According to r²SCAN, W-site Ta (site 1 of 2) in W3O8 [P2/c] (1/12 substitution) has a D(E) averaged from about 0.4 eV below to about 0.4 eV above EF of 0.373 states/eV per atom.
According to PBEsol, MoIr2Co [I4/mmm] has a D(E) averaged from about 0.2 eV below to about 0.2 eV above EF of 0.935 states/eV per atom, an average Fermi velocity of 3.665 10⁵ m/s, a spin polarization P close to the Fermi level of -9.10 %, a VRH shear modulus G of 174.3 GPa, an isotropic Young's modulus in the Voigt–Reuss–Hill (VRH) scheme of 441.5 GPa and an elastic stiffness coefficient c11 of 480.8 GPa.
According to HSE06, a thin (100)-oriented layer of KCuO2 (thickness: approx. 9 Å) has a computed lowest direct bandgap of 2.864 eV.
According to PBEsol, a neutral missing Hg atom in CdHgZn2Se4 [P1] (cell size N_atoms = 32) (remark: doubtful) has a total spin magnetic moment of the cell of 0.326 μB and a largest on-site spin moment of 0.057 μB.
At the r2SCAN+rVV10 level, a (0 0 1)-oriented Ta6Cr5Mn surface [Immm] (13.0 Å slab) shows a surface energy σ of 3.4 J m⁻².
According to rMS-RPBEl, the (11-20) surface of MnNiSn [P63/mmc] (8.6 Å film) has a D(E) averaged from about 0.2 eV below to about 0.2 eV above EF of 0.577 states/eV per atom, a spin polarization P close to the Fermi level of -28.35 % and a largest on-site spin moment of 3.975 μB.
According to PBEsol, a neutral missing Ta atom (next to 7 Ta and 7 W) in Ta7W5 [Cmmm] (cell size N_atoms = 24) has a D(E) averaged from about 0.4 eV below to about 0.4 eV above EF of 0.856 states/eV per atom.
According to HSE12s, a (1 1 0)-oriented CsCl2 surface [I4/mmm] (10.0 Å slab) has a computed bandgap energy of 4.2 eV.